## the reaction CH3N* → CH3* + N* on Ru(10-15)
harmonic transition-state theory on rev-vdW-DF2 results
remark: this method missed its lab check on barriers
log10 of the forward rate constant in s⁻¹ at 200 °C: -0.3
log10 of the forward rate constant in s⁻¹ at 300 °C: 2.1
log10 of the forward rate constant in s⁻¹ at 400 °C: 3.8
log10 of the backward rate constant in site⁻¹ s⁻¹ at 300 °C and unit coverages: -3.0

## reaction Mo(acac)* + O* → Mo(CH3C(O)CHC(CH2)O)* + OH* on Mo(321), acac: acetylacetonate
harmonic transition-state theory on r2SCAN+rVV10//rev-vdW-DF2 results
remark: the same calculation in rev-vdW-DF2 missed its lab check on barriers; the barrier may be too low, as DFT didn't follow the whole path
base-10 logarithm of the per-site forward rate constant in s⁻¹ at 200 °C and unit coverages: 0.0
base-10 logarithm of the per-site forward rate constant in s⁻¹ at 300 °C and unit coverages: 2.1
base-10 logarithm of the per-site forward rate constant in s⁻¹ at 400 °C and unit coverages: 3.6
log10 of the backward rate constant in site⁻¹ s⁻¹ at 300 °C and unit coverages: 2.5